First-principles data

* glassy Ga₀.₃₅Si₀.₂₉In₀.₂₂Sn₀.₁₄O₁.₇₁₅: r2SCAN+rVV10 (remark: a learned potential made the glass) density 4.908 g cm⁻³, Young's modulus E 99.9 GPa, mean coordination of the cations 4.79, mean bond length ⟨d⟩ 1.920 Å, formation energy per atom -2.19 eV atom⁻¹
* glassy Sb₀.₂₄Te₀.₅₃₂S₀.₂₂₈: a learned potential density 5.350 g cm⁻³, number density (ρN) 30.86 atoms/nm³, average coordination number Z 2.67
* glassy Zr₀.₅Hf₀.₃₈La₀.₁₂O₁.₉₄: r2SCAN with HSE06's shift (remark: a learned potential made the glass) computed E_Tauc 5.19 eV, real part of the refractive index at 633 nm 2.114
* glassy Sn₀.₆₁Zn₀.₂Hf₀.₁₉O₁.₈: DFT-r2SCAN (remark: a learned potential made the glass) static relative permittivity εr 15.8
* glassy Al₀.₄₇Si₀.₃₁Hf₀.₂₂O₁.₇₆₅: r2SCAN with HSE06's shift (remark: a learned potential made the glass) computed E_Tauc 5.87 eV, real part of the refractive index at 633 nm 1.722
* glassy Ge₀.₂₃Sb₀.₁₈Te₀.₄₈Se₀.₁₁: r2SCAN+rVV10 (remark: a learned potential made the glass) density 5.476 g cm⁻³, Young's modulus E 20.8 GPa, average atomic coordination 2.75, mean bond length ⟨d⟩ 2.730 Å, formation energy per atom -0.00579 eV atom⁻¹
* glassy As₀.₂₉Sb₀.₂₂Te₀.₁₉Se₀.₃: r2SCAN with HSE06's shift (remark: a learned potential made the glass; this method failed a lab check: Tauc gap, between like materials) computed E_Tauc 0.977 eV
* glassy Y₀.₆₇Lu₀.₂₃Si₀.₁O₁.₅₅: r2SCAN+rVV10 (remark: a learned potential made the glass) density 5.883 g cm⁻³, Young's modulus E 109 GPa, mean coordination of the cations 6.00, mean bond length ⟨d⟩ 2.238 Å, formation energy per atom -3.72 eV atom⁻¹
* amorphous Hf86Zr14 oxide: DFT-r2SCAN (remark: a learned potential made the glass) static relative permittivity εr 19.8
* glassy Si–Te (20 at.% Si and 80 at.% Te): r2SCAN with HSE06's shift (remark: a learned potential made the glass) real part of the refractive index at 1550 nm 3.607
* glassy Ge₀.₄₂As₀.₂₄Se₀.₃₄: r2SCAN with HSE06's shift (remark: a learned potential made the glass; this method failed a lab check: Tauc gap, between like materials) computed E_Tauc 0.662 eV
* glassy Sb₀.₂₉S₀.₇₁: DFT-r2SCAN (remark: a learned potential made the glass) static relative permittivity εr 15.6
* amorphous Ge20Se59Te21: r2SCAN+rVV10 (remark: a learned potential made the glass) density 4.589 g cm⁻³, Young's modulus E 15.3 GPa, average atomic coordination 2.43, mean bond length ⟨d⟩ 2.458 Å, formation energy per atom -0.0938 eV atom⁻¹
* glassy Ge₀.₃₁As₀.₃₇S₀.₃₂: r2SCAN with HSE06's shift (remark: a learned potential made the glass) real part of the refractive index at 1550 nm 3.344
* glassy SiAlYOxNy (Si:Al:Y = 53:29:18, O:N = 94:6): DFT-r2SCAN (remark: a learned potential made the glass) formation energy per atom -2.987 eV atom⁻¹
* glassy In₀.₆₁Zn₀.₂₄Sn₀.₁Hf₀.₀₅O₁.₄₅₅: r2SCAN with HSE06's shift (remark: a learned potential made the glass) real part of the refractive index at 633 nm 2.125
* glassy B₀.₅Al₀.₃₁P₀.₁₉O₁.₆₉: r2SCAN with HSE06's shift (remark: a learned potential made the glass) computed E_Tauc 7.41 eV, real part of the refractive index at 633 nm 1.501
* amorphous Y49Ti26Hf16Zr9 oxide: r2SCAN+rVV10 (remark: a learned potential made the glass) density 5.785 g cm⁻³, Young's modulus E 133 GPa, mean coordination of the cations 6.43, mean bond length ⟨d⟩ 2.178 Å, formation energy per atom -3.71 eV atom⁻¹
* glassy Ti₀.₅₁Hf₀.₄₉O₂: r2SCAN with HSE06's shift (remark: a learned potential made the glass) computed E_Tauc 4.22 eV, real part of the refractive index at 633 nm 2.242
* glassy Si₀.₅₇Ca₀.₂₄Ba₀.₁₉O₁.₅₇: r2SCAN with HSE06's shift (remark: a learned potential made the glass) computed E_Tauc 6.40 eV, real part of the refractive index at 633 nm 1.637
* glassy Ge₀.₃₁Sb₀.₂₅Te₀.₀₉₂Se₀.₃₄₈: DFT-HSE06 (remark: a learned potential made the glass) computed gap without tail states 1.46 eV
* glassy Ge₀.₅₃Ti₀.₂₂Si₀.₁₉Nb₀.₀₆O₂.₀₃: r2SCAN+rVV10 (remark: a learned potential made the glass) density 3.489 g cm⁻³, Young's modulus E 52.9 GPa, mean coordination of the cations 4.20, mean bond length ⟨d⟩ 1.760 Å, formation energy per atom -2.35 eV atom⁻¹
* glassy Ge₀.₃Si₀.₂Te₀.₁₉Se₀.₃₁: DFT-HSE06 (remark: a learned potential made the glass) computed gap without tail states 1.80 eV
* amorphous Al68Hf32 oxynitride with 23% N: r2SCAN+rVV10 (remark: a learned potential made the glass) density 5.739 g cm⁻³, Young's modulus E 175 GPa, mean coordination of the cations 5.00, mean bond length ⟨d⟩ 1.944 Å, formation energy per atom -2.89 eV atom⁻¹
* glassy Ge₀.₁₈Si₀.₁₃As₀.₂₇Te₀.₃₄₄Se₀.₀₇₆: r2SCAN+D3 (remark: a learned potential made the glass) computed gap without tail states 1.16 eV
* glassy Ge₀.₄₂As₀.₂₈Se₀.₃: DFT-r2SCAN (remark: a learned potential made the glass) static relative permittivity εr 18.9
* glassy La₀.₆₁Y₀.₂Ti₀.₁₉O₁.₅₉₅: DFT-r2SCAN (remark: a learned potential made the glass) static relative permittivity εr 22.9
* glassy Al₀.₆Hf₀.₃₁Ta₀.₀₉O₁.₇₄₅: DFT-r2SCAN (remark: a learned potential made the glass) static relative permittivity εr 12.5
* glassy Ge₀.₄₄As₀.₀₈Te₀.₂₄Se₀.₂₄: r2SCAN with HSE06's shift (remark: a learned potential made the glass; this method failed a lab check: Tauc gap, between like materials) computed E_Tauc 0.603 eV
* glassy SiAlYOxNy (Si:Al:Y = 66:17:17, O:N = 51:49): DFT-r2SCAN (remark: a learned potential made the glass) static relative permittivity εr 10.8
* glassy Ga₀.₃Ge₀.₁₄As₀.₀₆Te₀.₅: DFT-r2SCAN (remark: a learned potential made the glass) static relative permittivity εr 17.1
* glassy SiAlOxNy (Si:Al = 77:23, O:N = 80:20): DFT-r2SCAN (remark: a learned potential made the glass) static relative permittivity εr 5.65